Calculated properties

Q: What does hybrid DFT (HSE06) give for β-molybdenum disilicide (uniaxially strained by -1.5% along [11-20])?
A: The calculated bandgap energy is 0.52 eV.